- In2AsP(001) with a TaB2 overlayer: r²SCAN interface energy E_int 1.13 J/m^2
- NiSi2 on AlAs(001): r²SCAN interface energy E_int 0.90 J/m^2
- AlGaAs2(001) with a PdCu overlayer: r²SCAN interface energy E_int 0.11 J/m^2
- CdSe(0001) with a Eu overlayer: r²SCAN interface energy E_int -3.94 J/m^2
- 4H-SiC(0001) with a TiGa3 overlayer: r²SCAN interface energy E_int 1.09 J/m^2
- GaN(0001) with a CaAg overlayer: r²SCAN interface energy E_int 1.09 J/m^2
- diamond(111) with a MgIn overlayer: r²SCAN interface energy E_int 2.98 J/m^2
- diamond(001) with a Pt3Zn overlayer: r²SCAN interface energy E_int 4.41 J/m^2